DFT results

germylpotassium in P2_1/m was studied in DFT (r2SCAN), where its reciprocal of the direction-averaged inverse hole effective mass equals 1.202 mₑ, its arithmetic mean of the Voigt and Reuss shear moduli equals 8.02 GPa, its modulus of elasticity (Hill average) equals 19.93 GPa, its Poisson's ratio (Hill) equals 0.243, its polycrystalline longitudinal elastic wave velocity vl equals 3.225 km/s and its transverse acoustic velocity vT in polycrystalline form equals 1.880 km/s.
Within r2SCAN+rVV10, MoWO6 in P-1 (remark: doubtful) is found to have a reciprocal of the direction-averaged inverse hole effective mass of 1.679 mₑ.
Hf2Ti2Ni4SiGe3 in Cm was studied in DFT (r2SCAN), where its reciprocal of the direction-averaged inverse hole effective mass equals 0.679 mₑ and its HfTiNi2Si2–HfTiNi2Ge2 mixing energy (R3m endmembers as reference) equals 2.779 meV per atom.
Within DFT (PBEsol), Ag2AuVTe4 in P-42m is found to have a reciprocal of the direction-averaged inverse hole effective mass of 0.352 mₑ and a median ħω of optical transitions of 2.582 eV.
Within DFT (PBEsol), Pb2TeO5 in C2/m is found to have a reciprocal of the direction-averaged inverse hole effective mass of 1.367 mₑ, an arithmetic mean of the Voigt and Reuss shear moduli of 13.35 GPa, a modulus of elasticity (Hill average) of 35.70 GPa, a maximum phonon frequency at Γ (simulation cell) of 748.7 cm⁻¹, a Poisson's ratio (Hill) of 0.338 and a polycrystalline longitudinal elastic wave velocity vl of 2.700 km/s.
Mg4TeS3O16 in P-43m was studied in DFT (r2SCAN) (remark: doubtful), where its reciprocal of the direction-averaged inverse hole effective mass equals 3.186 mₑ.
Within DFT (r2SCAN), K2TeI4 in I4/mmm is found to have a reciprocal of the direction-averaged inverse hole effective mass of 3.317 mₑ, an arithmetic mean of the Voigt and Reuss shear moduli of 4.70 GPa, a modulus of elasticity (Hill average) of 12.12 GPa, a C11 of 26.39 GPa, a C12 of 5.47 GPa and a C13 of 2.61 GPa.
Within DFT (r2SCAN), Ba4LiAg3Hf2S10 in P1 is found to have a reciprocal of the direction-averaged inverse hole effective mass of 0.783 mₑ.
Within DFT (r2SCAN), MgAg2TiSe4 in I-4 is found to have a reciprocal of the direction-averaged inverse hole effective mass of 1.000 mₑ, an arithmetic mean of the Voigt and Reuss shear moduli of 10.85 GPa, a modulus of elasticity (Hill average) of 30.43 GPa, a C11 of 63.75 GPa and a C12 of 46.23 GPa.
Within DFT (r2SCAN), Ca3InN3 in Cmcm is found to have a reciprocal of the direction-averaged inverse hole effective mass of 0.419 mₑ.
A sheet of GaAlSe3 in C2/m (2 layers) was studied in rev-vdW-DF2, where its reciprocal of the direction-averaged inverse hole effective mass equals 2.164 mₑ.
A sheet of MgSb2F8 in C2/m (1 layer) was studied in r2SCAN+D3(BJ), where its reciprocal of the direction-averaged inverse hole effective mass equals 4.415 mₑ.